According to rev-vdW-DF2, scission of chemisorbed CH₃CHCH₂ into adsorbed CH₃CHCH and adsorbed H on CsCl-type RuSi(110) with Ru/Si termination (remark: not checked against measurements) has a reaction energy (each species adsorbed separately) of 0.22 eV. According to DFT-LDA, w-GaN with 12.5% Ge and 4.17% compensating vacancies on the cation sublattice (0 GPa, Ga₄₀Ge₆N₄₈ quasirandom supercell, single configuration) (remark: not checked against measurements) has a static permittivity perpendicular to c (at fixed strain) of 9.99 and a static permittivity along c (at fixed strain) of 11.02. According to PBE0-D3(BJ)//ωB97X-D3(BJ), gaseous OsCl4 (name: osmium tetrachloride) (remark: not checked against measurements) has an anion vertical detachment energy of 4.16 eV. According to transition-state theory on ωB97M-V//r2SCAN+rVV10, the reaction N-H* + RuCpEt(CO)2 → N-RuEt(CO)2* + CpH (RuCpEt(CO)2 = dicarbonyl(cyclopentadienyl)(ethyl)ruthenium) at a full inhibitor layer of acetic acid (bound by AcOH + NH2* → C2H3O2* + NH3; 4.3 per nm²) on a-Si₃N₄ with 4.3 NH₂/nm² and 4.3 NH/nm² (1.16 nm² supercell, gas pressure 10 Pa) (remark: not checked against measurements; its edge-sharing tetrahedra may be unusually reactive; one patch of a glass that a learned potential made; the slab has a lower form; with estimated vibrations) has a log10 of the rate constant of the reaction from the adsorbed state in s⁻¹ (250 °C) of -17.5. According to r2SCAN on r2SCAN+rVV10 geometries, one Ar atom in hydrogenated amorphous silicon carbonitride (SiCN:H) with 21% H (modelled as Si46N32C26H28) (at one cell's bottleneck, in a ring of 6 Si, 3 C and 3 N atoms, centred 0.64 Å from the nearest atom of the undisturbed glass, closest contact Ar to H 2.30 Å) (remark: not checked against measurements; the glass is a bond-switching model; bonds of the glass change) has a barrier to permeation (highest point of the easiest path through the glass, relative to the free gas) of 4.54 eV and a barrier to diffusion (highest point of the easiest path through the glass, relative to the lowest site) of 4.55 eV. At the LAK on r2SCAN geometries level, an In atom (bonded to 5 O; 3.30 Å from the defect) at an O vacancy (charge 0; the missing O was bonded to 2 Ga and 3 Zn; nearest metals Zn at 1.7 Å, Ga at 1.7 Å, Ga at 2.3 Å, Zn at 2.4 Å and Zn at 2.5 Å) in low-density non-crystalline InGaZnO₄ (mass density 5.53 g/cm³) (remark: such values missed their lab check, which had only other elements; a learned potential made the glass) shows a quadrupole coupling C_Q of ¹¹⁵In of 162 MHz. According to GGA-PBEsol, wurtzite-type GaN with gadolinium substituted on 16.7% of the cation sites ((0001) growth plane, +2% biaxial strain, disorder represented by a single quasi-random Ga₄₀Gd₈N₄₈ supercell) (remark: not checked against measurements) has a lattice constant a of 3.359 Å and a lattice constant c of 5.187 Å. At the harmonic transition-state theory on rev-vdW-DF2 level, the reaction Al(N(CH3)2)(CH3)* → Al(N(CH3)2)* + CH3* on Al-terminated γ-TiAl(110) (remark: this method missed its lab check on barriers; only an estimate, as no saddle converged) shows a log10 of the forward rate constant in s⁻¹ (200 °C) of 2.9, a log10 of the forward rate constant in s⁻¹ (300 °C) of 4.6, a log10 of the forward rate constant in s⁻¹ (400 °C) of 5.8 and a log10 of the backward rate constant in s⁻¹ (300 °C, per site at unit coverages) of 11.7. According to GGA-PBEsol, HfO₂ in the antipolar Pbca structure with a cation-site Si doping level of 6.25% (polar-phase (001) in-plane lattice, ε∥ = +2%, this phase in its lowest-energy epitaxial orientation, single quasirandom Hf₃₀Si₂O₆₄ supercell) (remark: not checked against measurements) has an energy relative to the monoclinic film of 111.0 meV per formula unit. According to r2SCAN meta-GGA, an O atom (bonded to 3 In and 1 Zn; 3.07 Å from the defect) at interstitial H (charge -1; as a hydroxyl; nearest metals In at 2.5 Å, In at 2.6 Å, In at 2.6 Å, In at 2.7 Å and Zn at 3.4 Å) in amorphous In-Ga-Zn-O (In:Ga:Zn = 5:1:3) (remark: such values missed their lab check; a learned potential made the glass; it may ionize in a larger cell; metals trap two of the electrons, and in HSE06 such forms are almost never as stable as charge +1; includes a lasting rearrangement of the glass) has a quadrupole coupling C_Q of ¹⁷O of 1.88 MHz and a field-gradient asymmetry η of 0.79. At the r2SCAN meta-GGA level, the Σ29 (520)[001] symmetric tilt grain boundary in diamond-cubic Ge (remark: may depend on the cell's size) shows a shortest Ge-Ge distance of 2.40 Å. At the GGA-PBEsol level, D88 Ti₅Si₃ (remark: not checked against measurements) shows a Fermi surface area summed over both spins of 14.2 Å⁻², a mean Fermi velocity of 2.78 ×10⁵ m/s and a density of states at the Fermi level of 0.501 states/(eV atom). At the harmonic transition-state theory on RPBE//rev-vdW-DF2 level, the reaction Ru(Me-amd)2(CO)2* → Ru(Me-amd)2(CO)* + CO* on Ru(0001) precovered with 10.1 H per nm² (1.59 nm² cell, Me-amd: N,N'-dimethylacetamidinate) (remark: the search may have missed a lower arrangement of the layer; may be too fast, as any rise to the separated fragments isn't counted; the reactant is unbound in this method, so this means little) shows a log10 of the forward rate constant in s⁻¹ (200 °C) of 10.4, a log10 of the forward rate constant in s⁻¹ (300 °C) of 10.7 and a log10 of the forward rate constant in s⁻¹ (400 °C) of 11.0. According to LC-ωPBE-D3(BJ)/SMD//B3LYP-D4, the aqueous cleavage of the Si-O bond of Si(OSiH3)2(CH3)-OSiH3 (a cluster model of a low-k organosilicate) by HO2⁻ (keeping its O-O bond) (3 added explicit waters, c(etchant) = 1 mol/L, along the associative path) (remark: this method missed its lab check) has a Gibbs energy barrier at 25 °C (largest rise from the reactants or any minimum reached first) of 63.5 kJ/mol and a log10 of the Eyring rate per bond in s⁻¹ (25 °C, 1 mol/L of etchant) of 1.7. At the r2SCAN+rVV10 level, the band of the rock of CH3 bonded to N (mixed with the antisymmetric deformation of CH3 bonded to N; the highest in wavenumber of 3 such; 2 modes per cell) at the reacting site after the step O-H* + HfCp(NMe2)3 → O-Hf(C5H5)(NMe2)2* + HNMe2 on (101)-oriented alpha-cristobalite SiO₂ with 4.9 Q3 Si-OH surface sites per nm² (supercell cross-section 1.6 nm²) (remark: the product may have lower forms) shows a share of the named motion in the band of 63 %. According to ωB97M-V/C-PCM//B3LYP-D4, the cleavage of the Si–F bond by water, assisted by HF, in the Si(SiH₃)₃–F cluster model of halogen-etched silicon in aqueous solution (plus 3 explicit H2O, etchant conc. 1 M, proceeding directly with no adduct on a path other than the lowest found) (remark: this method missed its lab check) has a Gibbs energy barrier at 25 °C (largest rise from the reactants or any minimum reached first) of 90.6 kJ/mol.